{"compound": "Mg3Cu2AgIn3", "space_group": "P-62m, No. 189", "method": "DFT (r2SCAN)", "per-atom electron population of the occupied In(5p) states": 2.9, "E_F-referenced center of mass of the occupied In 5p partial DOS [eV]": -3.20}
{"compound": "Cs5RbCl6", "space_group": "C2/m, No. 12", "method": "r2SCAN+rVV10", "per-atom electron population of the occupied Cs(5p) states": 6.0, "cesium 5p band centre (filled states only, valence band top at zero) [eV]": -5.80, "per-atom electron population of the occupied Rb(4p) states": 6.0, "rubidium 4p band centre (filled states only, valence band top at zero) [eV]": -8.28, "per-atom electron population of the occupied Cl(3p) states": 5.8, "chlorine 3p band centre (filled states only, valence band top at zero) [eV]": -0.27}
{"compound": "K2CaCu2Br6", "space_group": "C2/m, No. 12", "method": "r2SCAN+rVV10", "per-atom electron population of the occupied K(3p) states": 6.0, "potassium 3p band centre (filled states only, valence band top at zero) [eV]": -13.68, "per-atom electron population of the occupied Cu(3d) states": 9.8, "copper 3d band centre (filled states only, valence band top at zero) [eV]": -0.94, "per-atom electron population of the occupied Br(4p) states": 5.7, "bromine 4p band centre (filled states only, valence band top at zero) [eV]": -3.14}
{"compound": "Cs3Ga2F9", "space_group": "P63/mmc, No. 194", "method": "DFT (r2SCAN)", "per-atom electron population of the occupied Cs(5p) states": 5.9, "cesium 5p band centre (filled states only, valence band top at zero) [eV]": -3.96, "per-atom electron population of the occupied Ga(4s) states": 0.4, "gallium 4s band centre (filled states only, valence band top at zero) [eV]": -4.43, "per-atom electron population of the occupied Ga(4p) states": 0.6, "gallium 4p band centre (filled states only, valence band top at zero) [eV]": -2.63}
{"compound": "Mg3InBi", "space_group": "Cmcm, No. 63", "method": "r2SCAN+rVV10", "per-atom electron population of the occupied Bi(6p) states": 4.5, "E_F-referenced center of mass of the occupied Bi 6p partial DOS [eV]": -2.90}
{"compound": "pentlandite-type Co9Se8", "method": "DFT (r2SCAN)", "per-atom electron population of the occupied Co(3d) states": 7.8, "E_F-referenced center of mass of the occupied Co 3d partial DOS [eV]": -2.12, "per-atom electron population of the occupied Se(4p) states": 4.5, "E_F-referenced center of mass of the occupied Se 4p partial DOS [eV]": -4.74}
{"compound": "Ba2CaBiO6", "space_group": "R-3, No. 148", "method": "DFT (r2SCAN)", "per-atom electron population of the occupied Ba(5p) states": 5.9, "E_F-referenced center of mass of the occupied Ba 5p partial DOS [eV]": -10.44, "per-atom electron population of the occupied Bi(6s) states": 0.9, "E_F-referenced center of mass of the occupied Bi 6s partial DOS [eV]": -7.91, "per-atom electron population of the occupied Bi(6p) states": 1.1, "E_F-referenced center of mass of the occupied Bi 6p partial DOS [eV]": -3.32}
{"compound": "Sr2Au4AlSn3", "space_group": "P-4m2, No. 115", "method": "DFT (r2SCAN)", "per-atom electron population of the occupied Sn(5p) states": 3.2, "E_F-referenced center of mass of the occupied Sn 5p partial DOS [eV]": -3.03}
{"compound": "Mg8NiIn5", "space_group": "I-4, No. 82", "method": "DFT (r2SCAN)", "per-atom electron population of the occupied Ni(3d) states": 9.2, "E_F-referenced center of mass of the occupied Ni 3d partial DOS [eV]": -1.62, "per-atom electron population of the occupied In(5s) states": 1.6, "E_F-referenced center of mass of the occupied In 5s partial DOS [eV]": -5.30, "per-atom electron population of the occupied In(5p) states": 2.8, "E_F-referenced center of mass of the occupied In 5p partial DOS [eV]": -2.59}
{"compound": "K3Ce2ZrSe6", "space_group": "C2/m, No. 12", "method": "r2SCAN+rVV10", "per-atom electron population of the occupied K(3p) states": 6.0, "potassium 3p band centre (filled states only, valence band top at zero) [eV]": -15.03, "per-atom electron population of the occupied Ce(5d) states": 1.8, "per-atom electron population of the occupied Ce(4f) states": 1.3, "cerium 4f band centre (filled states only, valence band top at zero) [eV]": -0.56, "per-atom electron population of the occupied Zr(4d) states": 2.7}
{"compound": "RbCd4As2P", "space_group": "R-3m, No. 166", "method": "r2SCAN+rVV10", "per-atom electron population of the occupied As(4p) states": 4.6, "E_F-referenced center of mass of the occupied As 4p partial DOS [eV]": -2.22, "per-atom electron population of the occupied P(3p) states": 4.7, "E_F-referenced center of mass of the occupied P 3p partial DOS [eV]": -2.97}
{"compound": "C8H6AgN3", "space_group": "P21/c, No. 14", "method": "r2SCAN+rVV10", "per-atom electron population of the occupied Ag(4d) states": 9.8, "silver 4d band centre (filled states only, valence band top at zero) [eV]": -2.46, "per-atom electron population of the occupied C(2p) states": 2.7, "carbon 2p band centre (filled states only, valence band top at zero) [eV]": -5.71, "per-atom electron population of the occupied N(2p) states": 3.7, "nitrogen 2p band centre (filled states only, valence band top at zero) [eV]": -4.73}
{"compound": "ZrTiS4", "space_group": "P-3m1", "method": "r2SCAN+rVV10", "per-atom electron population of the occupied Zr(4d) states": 2.7, "per-atom electron population of the occupied Ti(3d) states": 2.5, "per-atom electron population of the occupied S(3p) states": 4.6, "sulfur 3p band centre (filled states only, valence band top at zero) [eV]": -2.68}
{"compound": "Ni9CuSb2", "space_group": "P4/mmm, No. 123", "method": "DFT (r2SCAN)", "per-atom electron population of the occupied Ni(3d) states": 8.9, "E_F-referenced center of mass of the occupied Ni 3d partial DOS [eV]": -1.93, "per-atom electron population of the occupied Cu(3d) states": 9.7, "E_F-referenced center of mass of the occupied Cu 3d partial DOS [eV]": -2.80, "per-atom electron population of the occupied Sb(5s) states": 1.6, "E_F-referenced center of mass of the occupied Sb 5s partial DOS [eV]": -10.93}
{"compound": "alpha-nickel(II) orthosilicate", "method": "r2SCAN+U", "per-atom electron population of the occupied Ni(3d) states": 8.2, "nickel 3d band centre (filled states only, valence band top at zero) [eV]": -2.56, "per-atom electron population of the occupied Si(3p) states": 0.9, "silicon 3p band centre (filled states only, valence band top at zero) [eV]": -5.07, "per-atom electron population of the occupied O(2p) states": 5.2, "oxygen 2p band centre (filled states only, valence band top at zero) [eV]": -3.52}
{"compound": "Zr2AuIn", "space_group": "I4/mmm, No. 139", "method": "DFT (r2SCAN)", "per-atom electron population of the occupied Zr(4d) states": 3.1, "E_F-referenced center of mass of the occupied Zr 4d partial DOS [eV]": -1.78, "per-atom electron population of the occupied Au(5d) states": 9.5, "E_F-referenced center of mass of the occupied Au 5d partial DOS [eV]": -4.99, "per-atom electron population of the occupied In(5s) states": 1.2, "E_F-referenced center of mass of the occupied In 5s partial DOS [eV]": -6.11}
{"compound": "La2Pd3GaSn4", "space_group": "P-4m2, No. 115", "method": "DFT (r2SCAN)", "per-atom electron population of the occupied La(5d) states": 2.1, "E_F-referenced center of mass of the occupied La 5d partial DOS [eV]": -2.28, "per-atom electron population of the occupied La(4f) states": 0.2, "E_F-referenced center of mass of the occupied La 4f partial DOS [eV]": -1.58, "per-atom electron population of the occupied Pd(4d) states": 9.3, "E_F-referenced center of mass of the occupied Pd 4d partial DOS [eV]": -3.44}
{"compound": "NaLi2ZnF6", "space_group": "C2/c", "method": "DFT (r2SCAN)", "per-atom electron population of the occupied Zn(3d) states": 9.6, "zinc 3d band centre (filled states only, valence band top at zero) [eV]": -4.72, "per-atom electron population of the occupied F(2p) states": 5.7, "fluorine 2p band centre (filled states only, valence band top at zero) [eV]": -1.79}
{"compound": "Pd6Au5Sn", "space_group": "Immm, No. 71", "method": "DFT (r2SCAN)", "per-atom electron population of the occupied Sn(5p) states": 2.5, "E_F-referenced center of mass of the occupied Sn 5p partial DOS [eV]": -4.33}
{"compound": "NiCu4Zn3", "space_group": "C2/m, No. 12", "method": "DFT (r2SCAN)", "per-atom electron population of the occupied Ni(3d) states": 9.0, "E_F-referenced center of mass of the occupied Ni 3d partial DOS [eV]": -1.51, "per-atom electron population of the occupied Cu(3d) states": 9.8, "E_F-referenced center of mass of the occupied Cu 3d partial DOS [eV]": -3.22, "per-atom electron population of the occupied Zn(3d) states": 10, "E_F-referenced center of mass of the occupied Zn 3d partial DOS [eV]": -7.83}
{"compound": "Ba2Ni2Al", "space_group": "C2/c, No. 15", "method": "DFT (r2SCAN)", "per-atom electron population of the occupied Ba(5p) states": 6.0, "E_F-referenced center of mass of the occupied Ba 5p partial DOS [eV]": -13.90, "per-atom electron population of the occupied Ni(3d) states": 9.1, "E_F-referenced center of mass of the occupied Ni 3d partial DOS [eV]": -1.46, "per-atom electron population of the occupied Al(3p) states": 2.8, "E_F-referenced center of mass of the occupied Al 3p partial DOS [eV]": -2.16}
{"compound": "C2H9BKN", "space_group": "P21/c", "method": "r2SCAN+rVV10", "per-atom electron population of the occupied N(2p) states": 3.7, "nitrogen 2p band centre (filled states only, valence band top at zero) [eV]": -3.69, "per-atom electron population of the occupied H(1s) states": 0.8, "hydrogen 1s band centre (filled states only, valence band top at zero) [eV]": -4.77}
{"compound": "Bi6Ti3TeO18", "space_group": "P1, No. 1", "method": "DFT (r2SCAN)", "per-atom electron population of the occupied Bi(6s) states": 1.8, "bismuth 6s band centre (filled states only, valence band top at zero) [eV]": -7.95, "per-atom electron population of the occupied Bi(6p) states": 1.3, "bismuth 6p band centre (filled states only, valence band top at zero) [eV]": -3.49, "per-atom electron population of the occupied Ti(3d) states": 2.0, "titanium 3d band centre (filled states only, valence band top at zero) [eV]": -3.02}
{"compound": "Ta11Ru", "space_group": "Immm, No. 71", "method": "DFT (r2SCAN)", "per-atom electron population of the occupied Ta(5d) states": 4.0, "E_F-referenced center of mass of the occupied Ta 5d partial DOS [eV]": -1.87, "per-atom electron population of the occupied Ru(4d) states": 7.2, "E_F-referenced center of mass of the occupied Ru 4d partial DOS [eV]": -2.78}
{"compound": "Sr2LaNpO6", "space_group": "P21/c, No. 14", "method": "r2SCAN+U", "per-atom electron population of the occupied Np(5f) states": 3.6, "neptunium 5f band centre (filled states only, valence band top at zero) [eV]": -1.64, "per-atom electron population of the occupied O(2p) states": 4.9, "oxygen 2p band centre (filled states only, valence band top at zero) [eV]": -2.83}
{"compound": "YPtSn2", "space_group": "Cmcm", "method": "DFT (r2SCAN)", "per-atom electron population of the occupied Sn(5p) states": 2.8, "E_F-referenced center of mass of the occupied Sn 5p partial DOS [eV]": -3.70}
{"compound": "Y2Fe5Al5", "space_group": "Pmmm, No. 47", "method": "DFT (r2SCAN)", "per-atom electron population of the occupied Y(4d) states": 2.3, "E_F-referenced center of mass of the occupied Y 4d partial DOS [eV]": -2.06, "per-atom electron population of the occupied Fe(3d) states": 6.8, "E_F-referenced center of mass of the occupied Fe 3d partial DOS [eV]": -2.43, "per-atom electron population of the occupied Al(3p) states": 2.4, "E_F-referenced center of mass of the occupied Al 3p partial DOS [eV]": -3.13}
{"compound": "WCr4Ga", "space_group": "F-43m", "method": "DFT (r2SCAN)", "per-atom electron population of the occupied W(5d) states": 5.0, "E_F-referenced center of mass of the occupied W 5d partial DOS [eV]": -2.70, "per-atom electron population of the occupied Cr(3d) states": 5.2, "E_F-referenced center of mass of the occupied Cr 3d partial DOS [eV]": -2.37, "per-atom electron population of the occupied Ga(4s) states": 1.0, "E_F-referenced center of mass of the occupied Ga 4s partial DOS [eV]": -8.09}
{"compound": "CsNO2", "space_group": "P3121", "method": "DFT (r2SCAN)", "per-atom electron population of the occupied Cs(5p) states": 6.0, "cesium 5p band centre (filled states only, valence band top at zero) [eV]": -7.31, "per-atom electron population of the occupied N(2p) states": 2.6, "nitrogen 2p band centre (filled states only, valence band top at zero) [eV]": -6.02, "per-atom electron population of the occupied O(2p) states": 4.5, "oxygen 2p band centre (filled states only, valence band top at zero) [eV]": -3.79}
{"compound": "Ba2NiTeO6", "space_group": "Fm-3m, No. 225", "method": "r2SCAN+U", "per-atom electron population of the occupied Ba(5p) states": 5.9, "barium 5p band centre (filled states only, valence band top at zero) [eV]": -10.03, "per-atom electron population of the occupied Ni(3d) states": 8.2, "nickel 3d band centre (filled states only, valence band top at zero) [eV]": -2.98, "per-atom electron population of the occupied Te(5s) states": 0.7, "tellurium 5s band centre (filled states only, valence band top at zero) [eV]": -9.27}
{"compound": "La8Sn3Bi3", "space_group": "C2", "method": "r2SCAN+rVV10", "per-atom electron population of the occupied Sn(5p) states": 3.0, "E_F-referenced center of mass of the occupied Sn 5p partial DOS [eV]": -1.62, "per-atom electron population of the occupied Bi(6s) states": 1.6, "E_F-referenced center of mass of the occupied Bi 6s partial DOS [eV]": -10.93, "per-atom electron population of the occupied Bi(6p) states": 3.6, "E_F-referenced center of mass of the occupied Bi 6p partial DOS [eV]": -2.52}
{"compound": "Y3HfNi8", "space_group": "R3m, No. 160", "method": "DFT (r2SCAN)", "per-atom electron population of the occupied Y(4d) states": 2.4, "E_F-referenced center of mass of the occupied Y 4d partial DOS [eV]": -2.73, "per-atom electron population of the occupied Hf(5d) states": 3.0, "E_F-referenced center of mass of the occupied Hf 5d partial DOS [eV]": -2.66, "per-atom electron population of the occupied Ni(3d) states": 8.8, "E_F-referenced center of mass of the occupied Ni 3d partial DOS [eV]": -2.08}